Simulation summary

When Pt2K4Te3Se (Cm, no. 8) (+1.6% biaxial strain in the (100) plane, other dimensions held) is calculated with HSE06 hybrid DFT, the calculated energy band gap is 1.54 eV.
When CCl3F3Ge (C2/m, no. 12) is calculated with SOGGA11, the calculated energy band gap is 5.02 eV.
When MoZrSe2Te2 (P-3m1, no. 164) is calculated with r2SCAN+rVV10, the calculated energy band gap is 0.00 eV.
When CuAuS (Cmcm, no. 63) is calculated with HSE06 hybrid DFT, the calculated energy band gap is 0.74 eV.
We ran HSE06 hybrid DFT on Cd6HgTe7 (I-4m2, no. 119) and found that its calculated energy band gap is 1.21 eV.
We ran N12 on Ni3PtGe2 (P-6m2, no. 187) and found that its calculated energy band gap is 0.00 eV.
We ran optB86b-vdW on AlNi12Si3 (P4/mmm, no. 123) and found that its calculated energy band gap is 0.00 eV.
When Mo10B4AsP (I422) is calculated with HSE06 hybrid DFT, the calculated energy band gap is 0.00 eV.
We ran HSE06 hybrid DFT on SnGeSi4C4 (Cm, no. 8) (at 12 GPa) and found that its calculated energy band gap is 0.00 eV.
We ran r2SCAN meta-GGA on LuYH2O2S2 (Pm, no. 6) (+2.4% biaxial strain in the (001) plane) and found that its calculated energy band gap is 3.17 eV.
We ran HSE06 hybrid DFT on C40 titanium disilicide (+1% biaxial strain in the (10-10) plane) and found that its calculated energy band gap is 0.00 eV. In experiments on unstrained TiSi2 (face-centred orthorhombic, Fddd), the band gap is 0 eV (a metal, no gap).
We ran DFT (PBEsol) on Ge3SeTe2 (Pmmn, no. 59) (-2.4% uniaxial strain along [100]) and found that its calculated energy band gap is 0.00 eV.
When InPd2Hf (P4/mmm, no. 123) (+0.75% uniaxial strain along [100]) is calculated with DFT-LDA, the calculated energy band gap is 0.00 eV. Experiment gives unstrained InPd2Hf (Heusler, Fm-3m) a band gap of 0 eV (a metal, no gap).
We ran DFT-LDA on Mo2PtTe3Se3 (R3, no. 146) and found that its calculated energy band gap is 0.00 eV.
When SbSe2 (C2/m, no. 12) (+2% biaxial strain in the (001) plane, other dimensions held) is calculated with DFT-LDA, the calculated energy band gap is 0.61 eV.
When AlCuF6 (P-3, no. 147) is calculated with SCAN+rVV10, the calculated energy band gap is 0.00 eV.
We ran HSE06 hybrid DFT on SrN6 (P2_1/m, no. 11) and found that its calculated energy band gap is 5.16 eV.
We ran r2SCAN+rVV10 on Ta2NiCl12 (P-1, no. 2) and found that its calculated energy band gap is 2.19 eV.
When Na2Ba2Te2Se (C2/m, no. 12) is calculated with sX-LDA, the calculated energy band gap is 2.19 eV.
We ran HSE06 hybrid DFT on FeB-type titanium monosilicide (Pnma, no. 62) (+2.25% shear strain between [001] and [010]) and found that its calculated energy band gap is 0.00 eV. In the lab, unstrained TiSi (Pnma) shows a band gap of 0 eV (metallic, no gap).
We ran HSE06@PBE on tritantalum pentanitride (Cmcm, no. 63) (-1.5% uniaxial strain along [100]) and found that its calculated energy band gap is 2.54 eV.
We ran WC on RuPd3 (Pm-3m) and found that its calculated energy band gap is 0.00 eV.
When NiPt4Ti5Ge5 (R3m, no. 160) (at 6 GPa) is calculated with HSE06 hybrid DFT, the calculated energy band gap is 1.26 eV.
We ran r2SCAN meta-GGA on AuAl3O6 (P-1, no. 2) and found that its calculated energy band gap is 1.97 eV.